Computed values

We ran r2SCAN+rVV10 on a surface Ge atom (bonded to 3 Ge, and to Cl of the adsorbate; 0.7 Å below the adsorbate-free surface's top heavy atom) beside intact adsorbed Si2Cl6 on pristine p(2×2)-reconstructed Ge(100) with buckled dimers (coverage 0.78 × 10¹⁴ cm⁻²) (remark: at best metastable, as a reacted form is lower) and found that its shortest bond length Ge-Ge is 2.46 Å, its longest bond length Ge-Ge is 2.51 Å and its bond length Ge-Cl (to the adsorbate) is 2.50 Å.